Relaxed structures from a DFT study of interstitial C near the interface of Al2O3 on 4H-SiC(0001)

They can include metastable forms and reference structures, such as a clean host or a free molecule. Learned potentials proposed many of the starting structures, and made any amorphous part.

A periodic cell (Al50C76H4O81Si75), relaxed in r2SCAN:
286
Lattice="11.0974 0 0 -0.4268 11.0892 0 0.2194 0.2714 24.2736" pbc="T T T"
C 8.155 0.758 0.113
C 4.26 4.408 0.144
C 5.566 9.599 0.135
C 10.287 3.024 0.223
C 7.294 3.715 0.206
C 6.451 6.626 0.2
C 3.398 7.494 0.201
C 8.674 8.872 0.224
C 2.562 10.452 0.192
C 0.035 0.046 0.291
C 5.157 1.486 0.299
C 2.2 2.3 0.342
C 0.425 8.158 0.284
C 1.255 5.165 0.387
C 9.434 5.944 0.426
Si 4.708 6.152 0.734
Si 6.869 8.372 0.748
Si 6.463 0.23 0.783
Si 8.577 2.477 0.79
Si 5.588 3.237 0.828
Si 3.892 9.195 0.818
Si 8.979 10.645 0.842
Si 3.467 1.029 0.943
Si 0.443 1.8 0.864
Si 7.699 5.419 0.89
Si 1.684 6.942 0.875
Si 0.871 9.874 0.876
Si 2.62 4.006 0.984
Si 10.666 4.686 1.05
Si 9.881 7.659 1.008
C 6.448 0.26 2.708
C 8.576 2.485 2.722
C 5.582 3.235 2.736
C 4.712 6.192 2.678
C 6.888 8.408 2.684
C 3.864 9.168 2.72
C 9.002 10.629 2.743
C 3.453 1.02 2.799
C 0.476 1.768 2.764
C 2.603 3.985 2.833
C 7.709 5.44 2.778
C 1.737 6.924 2.769
C 9.856 7.672 2.85
C 0.9 9.895 2.768
C 10.691 4.702 2.88
Si 5.163 7.919 3.324
Si 1.742 0.526 3.408
Si 9.851 1.268 3.382
Si 6.87 1.991 3.355
Si 3.895 2.748 3.419
Si 0.893 3.475 3.449
Si 8.971 4.2 3.428
Si 5.996 4.964 3.373
Si 3.032 5.718 3.407
Si 8.133 7.173 3.401
Si 2.173 8.659 3.392
Si 10.283 9.411 3.411
Si 7.295 10.128 3.363
Si 4.321 10.871 3.384
Si 0.04 6.439 3.456
C 5.161 7.921 5.248
C 1.747 0.527 5.299
C 9.857 1.272 5.286
C 6.866 1.999 5.267
C 3.888 2.744 5.306
C 0.898 3.48 5.327
C 8.989 4.216 5.314
C 6.003 4.968 5.276
C 3.032 5.711 5.3
C 0.044 6.443 5.331
C 8.14 7.183 5.293
C 2.177 8.657 5.29
C 10.287 9.412 5.3
C 7.296 10.133 5.269
C 4.311 10.873 5.281
Si 6.444 0.274 5.906
Si 3.458 1.017 5.919
Si 0.468 1.754 5.932
Si 8.566 2.492 5.921
Si 5.598 3.241 5.912
Si 2.609 3.981 5.931
Si 10.706 4.712 5.941
Si 7.712 5.459 5.918
Si 4.738 6.205 5.915
Si 1.754 6.937 5.938
Si 9.852 7.684 5.923
Si 6.862 8.415 5.91
Si 3.886 9.15 5.912
Si 0.899 9.89 5.925
Si 8.998 10.637 5.914
C 6.437 0.275 7.798
C 3.46 1.023 7.807
C 0.475 1.756 7.818
C 8.566 2.496 7.813
C 5.605 3.249 7.802
C 2.611 3.982 7.818
C 10.712 4.715 7.824
C 7.728 5.468 7.8
C 4.742 6.207 7.809
C 1.755 6.932 7.824
C 9.858 7.689 7.802
C 6.862 8.418 7.804
C 3.882 9.156 7.813
C 0.904 9.885 7.813
C 8.999 10.641 7.802
Si 8.132 0.769 8.443
Si 5.171 1.52 8.428
Si 2.188 2.256 8.447
Si 10.278 2.981 8.438
Si 7.308 3.759 8.449
Si 4.322 4.479 8.436
Si 9.434 5.969 8.44
Si 8.57 8.915 8.439
Si 10.717 11.113 8.435
Si 1.327 5.206 8.456
Si 6.454 6.691 8.454
Si 3.46 7.433 8.456
Si 0.469 8.159 8.451
Si 5.587 9.642 8.461
Si 2.605 10.395 8.456
C 8.11 0.767 10.347
C 5.173 1.537 10.306
C 10.268 2.972 10.322
C 4.326 4.474 10.334
C 9.456 5.989 10.312
C 6.465 6.689 10.344
C 0.482 8.149 10.35
C 8.569 8.926 10.321
C 10.724 11.102 10.32
C 2.196 2.267 10.362
C 7.321 3.785 10.361
C 1.331 5.193 10.362
C 3.453 7.43 10.36
C 5.576 9.634 10.372
C 2.605 10.412 10.37
Si 0.472 1.747 10.907
Si 8.548 2.494 10.903
Si 5.625 3.257 10.916
Si 10.693 4.717 10.938
Si 4.762 6.205 10.949
Si 8.994 10.646 10.916
Si 6.393 0.271 10.995
Si 3.485 1.058 10.977
Si 2.624 3.991 10.953
Si 7.788 5.526 11.031
Si 1.751 6.906 10.976
Si 9.856 7.71 10.963
Si 6.871 8.408 11.002
Si 3.867 9.151 10.977
Si 0.9 9.869 10.963
H 0.505 1.694 12.383
H 4.732 6.178 12.441
O 10.604 4.678 12.522
O 6.15 0.288 12.622
O 8.424 2.461 12.565
O 5.63 3.21 12.591
O 2.781 4.018 12.636
O 1.844 6.866 12.645
O 9.754 7.893 12.62
O 6.918 8.275 12.602
O 3.719 9.248 12.64
O 0.872 9.671 12.612
O 9.089 10.741 12.553
O 3.629 1.162 12.66
O 8.02 5.684 12.664
Al 4.214 10.831 13.498
Al 4.053 2.954 13.563
Al 8.132 7.423 13.555
Al 9.364 4.147 13.653
Al 2.018 8.493 13.701
Al 10.177 9.454 13.693
Al 9.574 1.067 13.756
Al 6.919 2.422 13.783
Al 2.546 5.453 13.939
O 10.335 2.646 14.116
O 10.468 11.134 14.452
O 7.961 1.058 14.594
O 7.763 3.806 14.617
O 8.722 8.91 14.622
O 5.168 2.02 14.654
O 3.949 4.45 14.72
O 2.712 10.147 14.664
O 2.828 7.11 14.774
O 0.481 8.812 14.818
O 2.009 1.656 14.956
O 1.27 4.571 14.961
O 9.778 5.278 15.026
Al 1.073 11.03 14.956
Al 0.708 2.82 15.053
O 7.609 6.84 15.222
O 5.087 10.588 15.222
Al 7.969 5.181 15.752
Al 6.694 11.234 15.783
Al 0.141 5.519 15.981
Al 4.753 1.343 16.24
Al 8.114 8.4 16.203
Al 3.78 9.657 16.164
Al 4.456 4.418 16.409
Al 2.832 7.193 16.546
O 10.926 2.425 16.614
Al 0.374 8.651 16.647
O 0.945 6.928 16.669
O 0.57 10.647 16.706
O 6.25 4.418 16.762
O 4.533 8.029 16.776
O 6.417 1.408 16.905
O 7.408 10.06 16.863
O 2.31 8.905 16.996
O 4.049 2.786 17.074
O 9.661 8.399 17.224
O 3.466 11.136 17.184
O 8.976 5.196 17.316
O 3.258 5.55 17.29
Al 0.246 0.998 17.532
O 0.389 4.699 17.613
Al 6.842 2.978 17.693
Al 10.046 3.629 17.749
O 7.299 7.5 17.683
O 8.534 2.701 18.073
Al 1.862 10.372 18.133
Al 5.622 7.822 18.168
Al 8.801 6.698 18.308
O 1.798 1.135 18.406
Al 1.907 5.101 18.429
Al 3.289 2.098 18.511
O 9.618 11.269 18.482
Al 7.098 10.355 18.64
O 0.523 9.11 18.691
O 5.514 9.566 18.762
Al 9.826 9.443 18.94
O 10.637 2.635 19.212
O 2.406 3.523 19.181
O 4.712 1.332 19.359
Al 9.135 1.535 19.398
O 6.256 3.514 19.369
O 5.455 6.46 19.421
O 7.408 0.836 19.532
O 10.029 7.314 19.527
O 8.126 9.278 19.553
Al 4.346 10.634 19.554
O 8.237 5.66 19.698
O 2.648 10.389 19.731
O 1.559 6.235 19.768
Al 6.594 5.172 19.89
Al 0.688 7.815 20.011
Al 1.035 2.813 20.088
O 3.403 8.087 20.205
Al 5.937 2.104 20.452
Al 4.352 6.838 20.813
O 10.097 9.881 20.797
Al 9.399 6.269 20.976
O 1.482 1.375 21.059
O 9.6 1.252 21.207
O 0.726 4.106 21.223
O 4.589 10.378 21.303
O 3.58 5.243 21.369
O 1.184 8.946 21.412
Al 8.52 9.193 21.379
Al 2.918 9.375 21.36
Al 11.129 0.323 21.492
O 4.466 2.478 21.596
Al 1.686 5.706 21.568
O 6.528 5.14 21.729
O 11.014 6.848 21.721
O 8.2 7.415 21.678
O 7.207 2.34 21.796
O 5.525 7.803 21.897
O 9.263 4.672 22.005
O 7.267 10.328 21.966
Al 2.992 1.406 22.085
Al 8.241 0.929 22.37
Al 5.677 9.596 22.423
Al 7.669 3.948 22.518
Al 6.795 6.78 22.535
Al 4.012 3.987 22.565
O 2.566 7.014 22.576
Al 10.84 4.095 22.715
Al 0.059 8.438 22.689
O 2.719 10.964 22.962
O 0.321 0.274 23.143
O 2.638 2.792 23.148
C 3.232 7.994 23.062
O 9.419 9.082 23.074
O 1.173 5.125 23.262
H 5.355 1.738 23.479
H 9.708 6.253 23.612

A periodic cell (Al50C76H4O81Si75, charge -1, net moment 1 μB), relaxed in r2SCAN:
286
Lattice="11.0974 0 0 -0.4268 11.0892 0 0.2194 0.2714 24.2736" pbc="T T T"
C 4.299 4.388 0.148
C 8.18 0.768 0.152
C 10.334 3.077 0.215
C 0.419 8.184 0.194
C 5.594 9.594 0.208
C 0.022 0.101 0.311
C 5.187 1.475 0.316
C 2.228 2.304 0.309
C 7.33 3.703 0.258
C 6.473 6.637 0.271
C 3.461 7.438 0.263
C 8.65 8.887 0.317
C 1.282 5.23 0.374
C 9.445 5.957 0.445
C 2.617 10.377 0.485
Si 6.494 0.237 0.817
Si 8.621 2.49 0.807
Si 5.621 3.223 0.845
Si 4.753 6.103 0.79
Si 6.881 8.372 0.837
Si 0.869 9.888 0.839
Si 3.49 1.022 0.932
Si 0.469 1.835 0.868
Si 2.643 4.018 0.945
Si 7.724 5.415 0.919
Si 1.663 6.987 0.885
Si 3.934 9.164 0.908
Si 8.989 10.662 0.904
Si 9.897 7.675 1.002
Si 10.696 4.718 1.057
C 6.468 0.268 2.741
C 8.61 2.494 2.746
C 4.74 6.182 2.722
C 3.471 1.037 2.81
C 0.497 1.791 2.776
C 5.604 3.237 2.757
C 2.616 4 2.815
C 7.733 5.443 2.809
C 1.755 6.954 2.775
C 6.901 8.41 2.752
C 3.904 9.15 2.794
C 0.889 9.907 2.77
C 9.009 10.64 2.796
C 10.718 4.721 2.892
C 9.881 7.681 2.859
Si 1.756 0.538 3.403
Si 9.876 1.279 3.403
Si 6.895 1.999 3.371
Si 3.909 2.762 3.42
Si 8.999 4.208 3.443
Si 6.023 4.959 3.4
Si 3.048 5.725 3.408
Si 8.16 7.176 3.423
Si 5.189 7.908 3.382
Si 2.182 8.682 3.406
Si 10.292 9.419 3.43
Si 7.308 10.136 3.403
Si 4.338 10.882 3.403
Si 0.916 3.49 3.453
Si 0.057 6.455 3.465
C 1.76 0.535 5.303
C 9.875 1.281 5.306
C 6.885 2.009 5.284
C 3.901 2.759 5.313
C 0.917 3.491 5.335
C 9.011 4.225 5.33
C 6.023 4.973 5.3
C 3.044 5.72 5.307
C 0.062 6.452 5.342
C 8.161 7.188 5.316
C 5.178 7.92 5.29
C 2.187 8.669 5.305
C 10.298 9.417 5.319
C 7.307 10.14 5.301
C 4.324 10.884 5.298
Si 6.457 0.284 5.919
Si 3.469 1.029 5.921
Si 0.485 1.765 5.938
Si 8.584 2.502 5.934
Si 5.613 3.247 5.923
Si 2.623 3.991 5.939
Si 10.725 4.721 5.949
Si 7.731 5.464 5.934
Si 4.752 6.205 5.932
Si 1.768 6.947 5.946
Si 9.87 7.691 5.937
Si 6.88 8.419 5.932
Si 3.899 9.159 5.924
Si 0.91 9.901 5.933
Si 9.014 10.645 5.927
C 6.448 0.285 7.805
C 3.469 1.033 7.808
C 0.487 1.765 7.824
C 8.578 2.506 7.824
C 5.615 3.256 7.812
C 2.622 3.991 7.827
C 10.724 4.723 7.833
C 7.74 5.473 7.817
C 4.752 6.21 7.822
C 1.766 6.939 7.833
C 9.871 7.694 7.814
C 6.876 8.423 7.82
C 3.894 9.163 7.821
C 0.915 9.895 7.82
C 9.012 10.647 7.812
Si 8.145 0.777 8.443
Si 5.18 1.529 8.43
Si 10.29 2.99 8.445
Si 4.332 4.484 8.448
Si 8.583 8.92 8.447
Si 10.728 11.123 8.44
Si 2.198 2.265 8.451
Si 7.317 3.764 8.463
Si 1.336 5.214 8.465
Si 9.445 5.975 8.452
Si 6.463 6.696 8.464
Si 3.471 7.44 8.462
Si 0.481 8.168 8.457
Si 5.6 9.652 8.465
Si 2.617 10.404 8.454
C 8.123 0.772 10.335
C 5.18 1.545 10.3
C 10.276 2.979 10.328
C 4.331 4.481 10.343
C 9.461 5.994 10.322
C 6.468 6.694 10.349
C 8.577 8.929 10.324
C 10.731 11.111 10.323
C 2.203 2.274 10.361
C 7.326 3.787 10.38
C 1.333 5.2 10.371
C 3.461 7.438 10.362
C 0.488 8.159 10.351
C 5.59 9.65 10.371
C 2.616 10.418 10.357
Si 0.48 1.754 10.912
Si 8.558 2.491 10.905
Si 5.623 3.26 10.932
Si 9 10.648 10.914
Si 6.41 0.292 10.983
Si 3.493 1.059 10.964
Si 2.627 3.997 10.955
Si 10.693 4.721 10.952
Si 7.79 5.534 11.04
Si 4.767 6.212 10.957
Si 1.755 6.915 10.975
Si 9.863 7.716 10.969
Si 6.876 8.416 11.001
Si 3.882 9.163 10.966
Si 0.913 9.881 10.954
H 0.511 1.707 12.387
H 4.734 6.183 12.448
O 10.582 4.672 12.536
O 9.071 10.732 12.547
O 6.19 0.363 12.614
O 3.633 1.152 12.639
O 8.434 2.413 12.561
O 5.604 3.191 12.602
O 2.774 4.018 12.635
O 1.834 6.875 12.638
O 9.755 7.893 12.62
O 6.905 8.282 12.598
O 3.762 9.261 12.617
O 0.901 9.7 12.597
O 8.007 5.703 12.668
Al 4.266 10.842 13.495
Al 4.006 2.908 13.571
Al 8.106 7.424 13.561
Al 9.359 4.127 13.68
Al 2.032 8.51 13.673
Al 10.154 9.44 13.701
Al 9.553 1.059 13.755
Al 6.901 2.346 13.751
Al 2.555 5.445 13.935
O 10.323 2.634 14.134
O 10.464 11.13 14.417
O 7.956 1.032 14.614
O 5.12 1.938 14.637
O 7.727 3.772 14.563
O 8.686 8.897 14.604
O 2.726 10.155 14.598
O 3.928 4.406 14.733
O 2.907 7.119 14.716
O 0.493 8.802 14.77
O 2.008 1.691 14.866
Al 1.085 11.054 14.854
O 1.259 4.586 14.95
Al 0.7 2.838 15.062
O 9.751 5.247 15.066
O 5.189 10.443 15.112
O 7.583 6.813 15.219
Al 7.881 5.126 15.716
Al 6.685 11.199 15.81
Al 0.135 5.536 15.976
Al 3.853 9.638 16.051
Al 8.132 8.369 16.21
Al 4.738 1.442 16.278
Al 4.425 4.43 16.429
Al 2.864 7.206 16.476
O 10.958 2.471 16.64
O 1.011 6.928 16.584
Al 0.397 8.649 16.606
O 0.577 10.676 16.616
O 6.21 4.401 16.733
O 4.55 8.06 16.799
O 6.391 1.412 16.896
O 2.329 8.925 16.893
O 7.388 10.025 16.904
O 3.489 11.147 16.974
O 9.715 8.444 17.061
O 4.032 2.82 17.157
O 8.792 5.038 17.3
O 3.254 5.584 17.255
Al 0.209 0.981 17.512
O 0.315 4.791 17.634
Al 6.807 2.987 17.74
Al 9.986 3.633 17.744
O 7.286 7.488 17.69
Al 1.965 10.577 17.793
O 8.483 2.663 18.059
Al 5.635 7.867 18.201
O 1.839 1.179 18.277
Al 1.876 5.225 18.407
Al 8.343 6.279 18.427
O 10.004 0.34 18.458
Al 3.259 2.171 18.629
O 0.497 8.893 18.605
Al 7.215 10.371 18.702
Al 9.856 8.706 18.849
O 5.602 9.558 18.902
O 2.337 3.632 19.172
O 10.502 2.872 19.305
Al 9.145 1.576 19.414
O 6.048 3.392 19.369
O 5.376 6.59 19.433
O 9.659 6.995 19.363
O 2.51 10.118 19.376
O 4.545 1.109 19.458
O 7.37 0.848 19.574
O 8.349 9.348 19.608
O 1.804 6.489 19.704
Al 1.834 8.395 19.692
Al 4.224 10.333 19.742
O 7.811 5.415 19.835
Al 0.902 3.125 20.11
Al 6.074 5.036 20.16
O 3.571 8.358 20.334
Al 5.939 1.925 20.427
Al 9.174 6.192 20.943
Al 4.335 6.899 20.916
O 1.355 1.674 20.97
O 4.323 5.071 21.068
O 9.64 1.139 21.154
O 0.678 4.484 21.161
O 10.356 9.722 21.172
Al 8.573 9.228 21.434
Al 11.276 0.358 21.526
Al 1.255 6.263 21.506
O 1.41 8.394 21.47
O 4.492 10.392 21.534
O 4.484 2.399 21.602
O 8.108 7.46 21.644
O 7.232 2.302 21.817
O 10.665 6.857 21.794
Al 2.898 1.476 21.917
Al 2.891 9.414 21.919
O 9.239 4.62 22.004
O 6.572 5.133 21.979
O 5.533 7.869 21.997
O 7.28 10.36 21.962
O 2.023 10.913 22.188
Al 8.342 0.936 22.386
O 3.131 6.743 22.442
Al 4.145 3.991 22.499
Al -0.107 8.532 22.502
Al 5.751 9.625 22.501
Al 7.691 3.899 22.564
Al 6.794 6.801 22.608
Al 10.857 4.263 22.71
O 2.651 2.814 23.112
O 11.094 0.553 23.202
O 1.155 5.364 23.233
C 3.353 7.849 23.159
O 9.295 9.075 23.183
H 5.39 1.728 23.495
H 9.713 6.285 23.63

A periodic cell (Al50C76H4O81Si75, charge -2), relaxed in r2SCAN:
286
Lattice="11.0974 0 0 -0.4268 11.0892 0 0.2194 0.2714 24.2736" pbc="T T T"
C 8.169 0.744 0.148
C 4.294 4.364 0.144
C 10.326 3.056 0.201
C 7.32 3.679 0.248
C 6.462 6.617 0.248
C 0.414 8.166 0.186
C 5.578 9.562 0.21
C 2.615 10.283 0.231
C 0.011 0.076 0.296
C 5.178 1.438 0.291
C 2.225 2.27 0.279
C 3.461 7.385 0.259
C 8.642 8.87 0.304
C 1.278 5.202 0.372
C 9.438 5.938 0.434
Si 6.484 0.207 0.8
Si 3.466 0.914 0.833
Si 0.463 1.81 0.843
Si 8.611 2.465 0.792
Si 5.609 3.185 0.825
Si 4.747 6.074 0.78
Si 6.87 8.351 0.821
Si 0.898 9.873 0.82
Si 2.639 3.979 0.93
Si 7.713 5.394 0.897
Si 1.657 6.962 0.875
Si 3.896 9.145 0.901
Si 8.984 10.642 0.895
Si 10.687 4.695 1.045
Si 9.89 7.658 0.982
C 6.456 0.242 2.731
C 3.455 0.993 2.746
C 8.6 2.472 2.736
C 5.593 3.208 2.742
C 4.734 6.156 2.715
C 6.892 8.386 2.742
C 0.487 1.767 2.76
C 2.607 3.973 2.802
C 7.722 5.421 2.795
C 1.746 6.93 2.768
C 9.872 7.66 2.845
C 3.893 9.121 2.785
C 0.881 9.885 2.751
C 8.998 10.617 2.79
C 10.707 4.698 2.882
Si 1.75 0.513 3.376
Si 9.867 1.257 3.388
Si 6.885 1.973 3.354
Si 3.894 2.717 3.382
Si 0.905 3.465 3.436
Si 8.988 4.186 3.428
Si 6.011 4.932 3.384
Si 3.04 5.699 3.394
Si 8.15 7.154 3.408
Si 5.177 7.886 3.368
Si 2.172 8.661 3.393
Si 10.287 9.399 3.412
Si 7.296 10.113 3.389
Si 4.322 10.856 3.377
Si 0.047 6.434 3.451
C 1.75 0.516 5.286
C 9.864 1.262 5.296
C 6.874 1.988 5.272
C 3.888 2.731 5.288
C 0.904 3.471 5.322
C 8.999 4.205 5.319
C 6.012 4.95 5.288
C 3.033 5.698 5.296
C 0.051 6.433 5.332
C 8.15 7.168 5.305
C 5.168 7.9 5.281
C 2.175 8.649 5.296
C 10.288 9.398 5.307
C 7.295 10.12 5.292
C 4.311 10.865 5.282
Si 6.444 0.264 5.904
Si 3.457 1.007 5.905
Si 0.475 1.745 5.923
Si 8.572 2.482 5.921
Si 5.599 3.225 5.904
Si 2.613 3.968 5.92
Si 10.713 4.702 5.936
Si 7.72 5.444 5.922
Si 4.741 6.185 5.919
Si 1.757 6.927 5.934
Si 9.858 7.673 5.925
Si 6.868 8.399 5.92
Si 3.887 9.14 5.909
Si 0.899 9.883 5.919
Si 9.002 10.625 5.914
C 6.435 0.269 7.794
C 3.456 1.018 7.797
C 0.475 1.75 7.814
C 8.565 2.49 7.814
C 5.601 3.24 7.799
C 2.61 3.974 7.813
C 10.712 4.708 7.823
C 7.728 5.458 7.807
C 4.74 6.194 7.813
C 1.754 6.923 7.823
C 9.859 7.679 7.805
C 6.864 8.407 7.811
C 3.881 9.148 7.811
C 0.902 9.879 7.81
C 9 10.632 7.802
Si 8.131 0.761 8.433
Si 5.167 1.514 8.418
Si 2.186 2.25 8.44
Si 10.277 2.975 8.436
Si 4.319 4.468 8.436
Si 9.433 5.961 8.443
Si 0.468 8.152 8.448
Si 8.571 8.906 8.44
Si 2.604 10.389 8.444
Si 10.715 11.108 8.431
Si 7.303 3.749 8.452
Si 1.325 5.198 8.454
Si 6.451 6.681 8.455
Si 3.459 7.425 8.452
Si 5.588 9.637 8.454
C 8.109 0.762 10.326
C 5.166 1.535 10.29
C 10.261 2.969 10.322
C 4.317 4.47 10.332
C 9.448 5.985 10.314
C 6.456 6.683 10.341
C 0.475 8.146 10.344
C 8.565 8.92 10.318
C 2.602 10.408 10.349
C 10.717 11.1 10.316
C 2.189 2.264 10.353
C 7.311 3.778 10.371
C 1.32 5.19 10.362
C 3.448 7.427 10.354
C 5.575 9.638 10.359
Si 0.467 1.744 10.905
Si 8.541 2.481 10.9
Si 5.609 3.249 10.925
Si 10.68 4.713 10.945
Si 4.754 6.2 10.947
Si 0.899 9.868 10.948
Si 8.985 10.641 10.912
Si 6.394 0.28 10.974
Si 3.479 1.051 10.958
Si 2.614 3.989 10.951
Si 7.779 5.525 11.035
Si 1.743 6.905 10.972
Si 9.849 7.708 10.969
Si 6.863 8.407 10.993
Si 3.869 9.153 10.96
H 0.497 1.701 12.38
H 4.722 6.172 12.438
O 10.57 4.679 12.529
O 9.054 10.736 12.544
O 6.168 0.343 12.599
O 3.62 1.151 12.63
O 8.41 2.406 12.554
O 5.586 3.193 12.595
O 2.758 4.022 12.63
O 1.824 6.87 12.636
O 9.738 7.895 12.62
O 6.892 8.277 12.59
O 3.748 9.255 12.609
O 0.882 9.685 12.589
O 8 5.701 12.663
Al 4.248 10.835 13.487
Al 3.98 2.919 13.576
Al 8.091 7.438 13.572
Al 9.536 1.075 13.749
Al 9.345 4.164 13.687
Al 2.006 8.52 13.685
Al 10.146 9.445 13.715
Al 6.888 2.372 13.76
Al 2.542 5.47 13.94
O 10.303 2.655 14.126
O 10.463 11.149 14.399
O 7.936 1.049 14.609
O 5.106 1.966 14.637
O 7.715 3.798 14.558
O 8.671 8.908 14.611
O 2.704 10.181 14.578
O 3.908 4.429 14.733
O 2.889 7.146 14.72
O 1.998 1.738 14.844
O 0.47 8.799 14.78
O 1.24 4.622 14.946
Al 1.081 11.098 14.863
Al 0.68 2.877 15.056
O 9.74 5.273 15.073
O 5.173 10.456 15.096
O 7.557 6.832 15.219
Al 7.837 5.149 15.729
Al 6.659 11.222 15.81
Al 0.124 5.575 15.984
Al 3.84 9.675 16.053
Al 8.108 8.398 16.235
Al 4.713 1.486 16.282
Al 4.404 4.468 16.437
Al 2.869 7.258 16.488
O 10.948 2.518 16.632
O 1.018 6.95 16.61
Al 0.392 8.674 16.636
O 0.569 10.716 16.611
O 6.194 4.419 16.714
O 4.544 8.11 16.798
O 6.364 1.433 16.886
O 2.315 8.973 16.872
O 7.372 10.062 16.905
O 3.464 11.189 16.949
O 9.702 8.481 17.073
O 4.02 2.859 17.168
O 8.749 5.087 17.304
O 3.249 5.635 17.258
Al 0.204 1.026 17.502
O 0.282 4.835 17.638
Al 6.791 3.001 17.728
Al 9.939 3.681 17.724
O 7.241 7.535 17.701
Al 1.958 10.621 17.8
O 8.466 2.668 17.997
O 1.829 1.237 18.253
Al 5.565 7.912 18.264
O 10.01 0.386 18.447
Al 1.846 5.32 18.403
Al 8.293 6.321 18.45
O 0.5 8.898 18.611
Al 3.243 2.215 18.651
Al 7.194 10.406 18.709
Al 9.86 8.742 18.875
O 5.602 9.619 18.947
O 2.309 3.708 19.133
O 10.424 2.961 19.3
Al 9.142 1.606 19.412
O 6.043 3.401 19.356
O 5.453 6.547 19.421
O 9.63 7.029 19.365
O 2.437 10.195 19.4
O 4.501 1.119 19.498
O 7.37 0.894 19.561
O 8.336 9.386 19.602
O 1.76 6.533 19.747
Al 1.856 8.487 19.762
Al 4.127 10.188 19.832
O 7.843 5.394 19.853
O 3.664 8.268 19.897
Al 0.844 3.247 20.041
Al 6.091 5.031 20.165
Al 5.924 1.927 20.404
Al 4.304 6.927 20.827
O 1.285 1.85 20.924
Al 9.194 6.21 20.944
O 4.305 5.097 21.049
O 9.658 1.13 21.136
O 0.637 4.553 21.145
O 10.339 9.724 21.147
Al 8.554 9.247 21.426
Al 0.288 0.37 21.526
Al 1.275 6.275 21.524
O 1.502 8.555 21.541
O 4.477 2.442 21.6
O 8.097 7.464 21.639
O 4.305 10.315 21.637
Al 2.834 1.601 21.817
O 7.237 2.3 21.808
O 10.698 6.913 21.773
O 5.497 7.869 21.945
O 7.221 10.361 21.946
O 9.24 4.647 22.026
O 6.554 5.117 21.981
O 1.735 11.087 21.993
Al 8.364 0.925 22.368
O 3.107 6.8 22.37
Al 4.153 4.03 22.486
Al -0.099 8.565 22.466
Al 5.689 9.609 22.5
Al 2.715 9.737 22.533
Al 7.693 3.894 22.555
Al 6.762 6.803 22.573
Al 10.861 4.246 22.697
O 2.615 2.859 23.09
O 10.98 0.525 23.198
O 1.15 5.356 23.231
C 3.321 7.857 23.169
O 9.284 9.077 23.17
H 5.407 1.7 23.47
H 9.709 6.269 23.621
